DD-PBE0 on HSE06 geometries run on alpha-quartz SiO2, P dopant on a Si site (P_Si), charge 0, spin 1/2, about C2 symmetry, nucleus: O with 1 P at 1.59 Å and 1 Si at 1.63 Å, 1.59 Å from the atom with the most spin, mean of 2 alike (remark: this charge is never the stable one) finished: isotropic part of the ¹⁷O hyperfine tensor = -18.6 MHz, anisotropic ¹⁷O hyperfine coupling constant b (A∥ = a + 2b) = -4.28 MHz, ¹⁷O NQCC = -7.87 MHz, spin-up minus spin-down electron count in the atom's Voronoi cell = 0.025 electrons
PBEsol on HSE06 geometries run on monoclinic HfO2 (P21/c), Co on Hf's site, charge -1, spin 2, about C1 symmetry, nucleus: O with 1 Co at 1.93 Å and 2 Hf at 2.07 to 2.12 Å, 1.93 Å from the atom with the most spin finished: isotropic part of the ¹⁷O hyperfine tensor = -16.8 MHz, anisotropic ¹⁷O hyperfine coupling constant b (A∥ = a + 2b) = 4.36 MHz, ¹⁷O NQCC = -2.26 MHz, spin-up minus spin-down electron count in the atom's Voronoi cell = 0.224 electrons